{"formula": "low-cristobalite SiO2(101) (single-silanol coverage: 4.9 nm⁻²)", "case": "band of the bend of OH bonded to Si (mixed with the Si-O stretch of OH bonded to Si; motion of the slab's own bonds; 2 modes per cell) at the reacting site after the step O-Mo(NMe2)3* → O-MoH(NMe2)2* + MeN=CH2 (earlier: Mo(NMe2)4 binds at O-H and loses NMe2 as HNMe2), 1.6 nm² cell", "xc": "DFT (PBEsol)", "remark": "such values missed their lab check in r2SCAN+rVV10; the product may have lower forms", "intensity-weighted mean harmonic frequency [cm⁻¹]": 991}